Calculated properties

Within HSE06 hybrid DFT, CsAgF3 (I4/mmm) is found to have a calculated band-gap energy of 1.31 eV.

Within r2SCAN meta-GGA, Ca7SiN6 (Pbcn) is found to have an average QTAIM atomic volume of Ca of 13.1 Å3, an average QTAIM atomic volume of Si of 3.5 Å3 and an average QTAIM atomic volume of N of 19.5 Å3.

ScTiN (Pnma) was studied in r2SCAN meta-GGA, where its Sc 3d PDOS per atom integrated over occupied states equals 1.7, its occupied Sc 3d band center relative to the Fermi level equals -1.98 eV, its Ti 3d PDOS per atom integrated over occupied states equals 2.7, its occupied Ti 3d band center relative to the Fermi level equals -2.03 eV, its N 2p PDOS per atom integrated over occupied states equals 4.2 and its occupied N 2p band center relative to the Fermi level equals -4.85 eV.

Within r2SCAN meta-GGA, L1₀-ordered AgAu is found to have an ε2 at 3 eV excluding the intraband (Drude) term of 6.5 and an ε2 at 5 eV excluding the intraband (Drude) term of 4.6.

CaAg2In4 (Pnma, no. 62) was studied in r2SCAN meta-GGA, where its V/N equals 23.6 A^3/atom.

Within r2SCAN+rVV10, C9H15N5O3 (P-1, no. 2) is found to have a K0 of 18 GPa.

Within r2SCAN meta-GGA, LaCuAl (P-62m) is found to have a ρλ figure of merit along the worst transport axis of 46.0 ×10⁻¹⁶ Ω m².

P2TeS6 (R3, no. 146) was studied in r2SCAN+rVV10, where its energy offset between the first and second valence bands equals 0.77 eV.

Zr2CoSi (Pmc2_1, no. 26) was studied in r2SCAN meta-GGA, where its plasma frequency ωp equals 1.75 eV, its root mean square (RMS) electron velocity on the Fermi surface equals 2.05 ×10⁵ m/s, its ρ0λ product equals 34.9 ×10⁻¹⁶ Ω m², its minimum plasma frequency equals 1.67 eV, its Drude plasma energy (maximum over directions) equals 1.84 eV and its product of bulk resistivity and mean free path (ρ0λ) along the optimal axis equals 33.0 ×10⁻¹⁶ Ω m².

MnCu2Zn6 (C2/m) was studied in r2SCAN meta-GGA, where its plasma frequency ωp equals 5.39 eV, its root mean square (RMS) electron velocity on the Fermi surface equals 6.84 ×10⁵ m/s, its ρ0λ product equals 12.6 ×10⁻¹⁶ Ω m², its minimum plasma frequency equals 4.46 eV, its Drude plasma energy (maximum over directions) equals 6.18 eV and its product of bulk resistivity and mean free path (ρ0λ) along the optimal axis equals 9.80 ×10⁻¹⁶ Ω m².

Cs3Ba2PaS6 (C2/m, no. 12) was studied in r2SCAN+rVV10, where its electron band mass equals 49.00 m_0.

Rh4Sb3As (Pm, no. 6) was studied in r2SCAN meta-GGA, where its g(EF) equals 0.40 per eV per atom.

Within HSE06 hybrid DFT, Fr2Rb3AtO6 (C2/m) is found to have a calculated band-gap energy of 2.46 eV.

C3H10Cl2N2O4 (P-1) was studied in HSE06 hybrid DFT, where its calculated minimum direct band gap equals 7.62 eV and its calculated band gap with SOC equals 7.55 eV.

Ba7SbSe5 (Cmcm) was studied in r2SCAN+rVV10, where its volume magnetization μ0M equals 0.023 T and its spin polarization ratio at the Fermi level equals 45 %.

Within r2SCAN+rVV10, Na3CuSe2 (R-3c, no. 167) is found to have an electron band mass of 0.34 m_0.